Simulation summary

Task: estimate the r2SCAN result for Hf5ZrN2 in C2, monoclinic.
Answer: crystal density 12.07 g cm⁻³, avg. NN distance rNN 2.232 Å, lattice parameter along the a axis 9.682 Å, unit-cell parameter b 5.546 Å, c-axis length 6.084 Å and conventional unit-cell parameter β 121.6 deg

Q: What does r2SCAN+SOC give for HfTa2Ge2 in P4/mbm, tetragonal (+2% [110] uniaxial strain, lateral dimensions fixed)?
A: The density of electronic states g(E) within roughly 0.2 eV on either side of the Fermi level is 0.240 states/eV per atom.

Q: What does MACE-MPA-0 (machine-learned potential) give for Ni6SiGe in R-3m, rhombohedral (ε_[0001] = +0.5%, uniaxial)?
A: The cell volume per atom is 11.1 Å^3/atom.

Task: estimate the r2SCAN+rVV10 result for Ag4Cu3Al in I4/mmm, tetragonal (ε_[001] = +3.6%, uniaxial).
Answer: theoretical band-gap energy 0.00 eV